{"formula": "AgBa3Sb2O9", "sg": "P-3m1", "case": "neutral H in an interstitial position, relative to the pure elements, supercell of 45 atoms", "xc": "r2SCAN+D4", "remark": "doubtful: a missing or small moment may come from starting with too little spin, or none", "energy of formation [eV]": -0.99}
{"formula": "Al3FeSc4", "sg": "P4/mmm", "case": "(110) face, 11.3 Å thick layer", "xc": "DFT (LDA)", "E_vac − E_F [eV]": 4.06}
{"formula": "Co3MoSi3Ge", "sg": "P1", "xc": "WC", "mean density of states in a window of roughly ±0.4 eV centred on E_F [states/eV per atom]": 0.789}
{"formula": "NbWGeSi3", "sg": "P4mm", "case": "neutral Si-on-Nb antisite, 24-atom cell, from the pure elements", "xc": "AM05", "remark": "doubtful: it includes the strain energy of another functional's geometry", "energy of formation [eV]": 4.23}
{"formula": "PuSF", "sg": "P4/nmm", "xc": "PBEsol+U", "remark": "doubtful: the result may have an error that comes from the set-up or the analysis", "largest on-site spin moment [Bohr magnetons]": 4.625}
{"formula": "NiIr8", "sg": "I4/mmm", "xc": "DFT (LDA)", "remark": "without LO-TO splitting", "highest Γ-point phonon frequency [cm-1]": 204}
{"formula": "Ir3MgSr2Sb4", "sg": "P-4m2", "xc": "rMS-RPBEl", "mean density of states in a window of roughly ±0.4 eV centred on E_F [states/eV per atom]": 0.510}
{"formula": "SrMgAu", "sg": "Pnma", "xc": "SevenNet-0 (machine-learned potential)", "atomic volume [Å³/atom]": 26.9}